DFT results

When Nb$_2$Sn$_3$S$_{10}$ [No. 12] is calculated with r2SCAN+D3(BJ), the E$_f$ is -0.81 eV/atom.

When NbPt6Sn [P4/mmm] is calculated with MACE-MPA-0 (machine-learned potential), the E$_f$ is -0.51 eV/atom.

We ran PBEsol on Au$_5$SnSb [No. 123] and found that its E$_f$ is 0.01 eV/atom.

We ran MACE-MPA-0 (machine-learned potential) on PbGe$_2$Se$_2$Te [No. 156] and found that its E$_f$ is -0.27 eV/atom.

When Zr$_2$TaSb [No. 123] is calculated with HSE06 (remark: doubtful: it includes the strain energy of another functional's geometry), the E$_f$ is -0.43 eV/atom.

We ran r2SCAN on Ta$_3$MoN$_2$ [No. 156] and found that its E$_f$ is -0.70 eV/atom.

We ran r2SCAN on AcMnTeO6 [P-31m] (remark: not the ground state) and found that its E$_f$ is -2.10 eV/atom.

We ran r2SCAN on Ba$_2$FeH$_6$ [No. 225] and found that its E$_f$ is -0.54 eV/atom.

When NbZrInC [P-3m1] is calculated with r2SCAN+SOC, the E$_f$ is -0.70 eV/atom.

We ran MACE-MPA-0 (machine-learned potential) on NbPt2 [Immm] and found that its E$_f$ is -0.71 eV/atom.

When PtTi [No. 198] is calculated with HSE06 (remark: doubtful: it includes the strain energy of another functional's geometry), the E$_f$ is -0.90 eV/atom.

When BaLaFe$_4$O$_7$ [No. 82] is calculated with PBEsol, the E$_f$ is -1.80 eV/atom.

When NiPtCu$_{12}$ [No. 2] is calculated with r2SCAN+rVV10 (remark: doubtful: it includes the strain energy of another functional's geometry), the E$_f$ is -0.03 eV/atom.

We ran PET-OMat-S (machine-learned potential) on Cd$_8$Al [No. 139] and found that its E$_f$ is 0.05 eV/atom.

When ZrCr$_2$B$_4$ [No. 71] is calculated with r2SCAN, the E$_f$ is -0.49 eV/atom.

When CsLi$_2$I$_3$ [No. 115] is calculated with r2SCAN, the E$_f$ is -1.64 eV/atom.

When Nb$_4$FeCu$_3$ [No. 123] is calculated with LDA (remark: doubtful: it includes the strain energy of another functional's geometry), the E$_f$ is 0.07 eV/atom.

When Y$_2$Pt$_6$Al [No. 12] is calculated with SCAN (remark: doubtful: it includes the strain energy of another functional's geometry), the E$_f$ is -1.27 eV/atom.

When ordered Ta$_{0.125}$Nb$_{0.875}$ [No. 139] is calculated with PET-MAD-S 1.6 (machine-learned potential), the E$_f$ is 0.00 eV/atom.

We ran r2SCAN on ZrCo2As2 [P-3m1] and found that its E$_f$ is -0.56 eV/atom.

When Rh$_7$Zn [No. 225] is calculated with PBEsol, the E$_f$ is -0.07 eV/atom.

We ran PBEsol on BeCd$_3$TeSe$_3$ [No. 160] and found that its E$_f$ is -0.51 eV/atom.

When Li$_2$ZnSiSe$_2$Te$_2$ [No. 5] is calculated with PBEsol, the E$_f$ is -0.62 eV/atom.

When NbMo$_3$Se$_7$Te [No. 156] is calculated with OFR2 (remark: doubtful: it includes the strain energy of another functional's geometry), the E$_f$ is -0.72 eV/atom.